{"formula": "NiO", "sg": "I4/mmm", "case": "spins up-up-down", "xc": "LDA", "largest local magnetic moment (spin contribution) [μ_B]": 1.182, "experimental value": "NiO (Fm-3m): ordered moment 1.77 μB (for Ni)"}
{"formula": "NaCrTe2", "sg": "P-3m1", "xc": "PBEsol+U+SOC", "largest local magnetic moment (spin contribution) [μ_B]": 3.590, "maximum on-site orbital magnetic moment (absolute value) [μ_B]": 0.037}
{"formula": "Tl2MnSnTe4", "sg": "#121", "case": "-2% biaxial strain in the (001) plane", "xc": "BLYP", "largest local magnetic moment (spin contribution) [μ_B]": 4.482}
{"formula": "VSnPtSe6", "sg": "#8", "case": "spins alternating (010) planes", "xc": "HSE06+D3(BJ)", "largest local magnetic moment (spin contribution) [μ_B]": 1.848}
{"formula": "MnCoSn2", "sg": "#191", "case": "spins parallel", "xc": "v2-sregTM", "largest local magnetic moment (spin contribution) [μ_B]": 2.217}
{"formula": "CsCoZrF7", "sg": "Cmcm", "xc": "r²SCAN", "largest local magnetic moment (spin contribution) [μ_B]": 2.770}
{"formula": "C10H24Cu2N4O8", "sg": "P-1", "case": "at 2 GPa", "xc": "rev-vdW-DF2+U", "remark": "not the ground state", "largest local magnetic moment (spin contribution) [μ_B]": 0.609}
{"formula": "Sr2IrInO6", "sg": "#12", "case": "+1.5% biaxial strain in the (001) plane, other dimensions held", "xc": "HSE06", "largest local magnetic moment (spin contribution) [μ_B]": 1.268}
{"formula": "Cu2MnSiSSe3", "sg": "#8", "xc": "LDA", "largest local magnetic moment (spin contribution) [μ_B]": 4.039}
{"formula": "Cr2TiW2N5", "sg": "#156", "case": "+2% biaxial strain in the (0001) plane", "xc": "PBEsol", "remark": "doubtful", "largest local magnetic moment (spin contribution) [μ_B]": 1.121}
{"formula": "Sc3FeS6", "sg": "#148", "case": "spins alternating (0001) planes", "xc": "r²SCAN", "largest local magnetic moment (spin contribution) [μ_B]": 3.598}
{"formula": "SrMnSn", "sg": "#129", "case": "at 2 GPa", "xc": "AM05", "largest local magnetic moment (spin contribution) [μ_B]": 3.811}
{"formula": "C8H32B6CrO2", "sg": "#14", "case": "at 3 GPa", "xc": "DD-PBE0", "remark": "not the ground state; doubtful: the run may have ended in a false, metastable or unconverged electronic or spin state", "largest local magnetic moment (spin contribution) [μ_B]": 1.970}
{"formula": "Cu2CoTiSe4", "sg": "#121", "xc": "revTPSS", "largest local magnetic moment (spin contribution) [μ_B]": 2.213}
{"formula": "Mo4VCo5", "sg": "#123", "case": "on the lattice of Nb4VCo5", "xc": "PBEsol", "remark": "doubtful", "largest local magnetic moment (spin contribution) [μ_B]": 0.534}
{"formula": "Fe7Sn7F34", "sg": "#12", "case": "on the lattice of Fe7Pb7F34", "xc": "PBEsol+SOC", "largest local magnetic moment (spin contribution) [μ_B]": 4.115, "maximum on-site orbital magnetic moment (absolute value) [μ_B]": 0.131}
{"formula": "MgPbMn2Te4", "sg": "R3m", "case": "on the lattice of MgHgMn2Te4", "xc": "HSE06", "largest local magnetic moment (spin contribution) [μ_B]": 4.643}
{"formula": "BaLaNiSbO6", "sg": "#8", "xc": "PBEsol+U", "largest local magnetic moment (spin contribution) [μ_B]": 1.734}
{"formula": "double perovskite La2FeCoO6", "sg": "#148", "xc": "PBEsol", "largest local magnetic moment (spin contribution) [μ_B]": 3.356}
{"formula": "SnB2VO6", "sg": "#148", "case": "-0.8% uniaxial strain along [0001]", "xc": "HSE06", "largest local magnetic moment (spin contribution) [μ_B]": 0.999, "E_strained − E_unstrained [meV/atom]": 0.269, "stress along the uniaxial loading direction (positive for tension) [GPa]": -0.723}
{"formula": "HfCr2N", "sg": "Amm2", "xc": "HSE06", "remark": "doubtful", "largest local magnetic moment (spin contribution) [μ_B]": 3.304}
{"formula": "CoSnCl6", "sg": "R-3", "xc": "vdW-DF-cx", "largest local magnetic moment (spin contribution) [μ_B]": 2.432}
{"formula": "Ti2ZrMoSe8", "sg": "P2/m", "xc": "HSEsol", "largest local magnetic moment (spin contribution) [μ_B]": 1.464}
{"formula": "Ca2CrO3I", "sg": "P4/nmm", "xc": "PBEsol+SOC", "largest local magnetic moment (spin contribution) [μ_B]": 2.693, "maximum on-site orbital magnetic moment (absolute value) [μ_B]": 0.033}